Computed values

DFT (r2SCAN) run on (010)-oriented Sc6IrCo5 surface in Cmmm, 13.1 Å thick layer finished: surface energy γ = 1.86 J/m2
r²SCAN+SOC run on (10-10)-oriented Ti5In surface in P-62m, 4.4 Å thick layer (remark: doubtful: it includes the strain energy of another functional's geometry) finished: surface energy γ = 2.20 J/m2